Computed values

Sr$_2$ScO$_3$Cl (space group P4/nmm, No. 129), -3% uniaxial strain along [110] | HSE06+BSE | index of refraction n at a wavelength of 589 nm accounting for electron-hole attraction 2.025
GeClI (space group Pnma, No. 62) | HSE06+BSE | index of refraction n at a wavelength of 589 nm accounting for electron-hole attraction 2.849